First-principles data

Mg2CdO3 in P-3m1 (+0.8% biaxial strain in the (10-10) plane) was studied in PET-MAD-S 1.6 (machine-learned potential), where its atomic volume equals 11 Å³ per atom. tetragonal Rb2MnPbS4 in I-42m, tetragonal was studied in SevenNet-l3i5 (machine-learned potential) (remark: not the ground state; doubtful: this method may have relaxed the cell to another structure than the given one), where its ΔH_f equals -0.7 eV/atom. Pt2CuAl in I4/mmm was studied in r²SCAN, where its in-plane ρ_0 × λ (⊥ c) equals 14.20 10⁻¹⁶ Ω m² and its bulk resistivity × MFP, c direction equals 7.534 10⁻¹⁶ Ω m². Within optB88-vdW, MgCN2 in I-42d is found to have a ΔH_f of -0.6 eV/atom. When MgCN2 (R-3m) is measured, the formation enthalpy is -60.3 kcal/mol, or -0.654 eV/atom (298 K).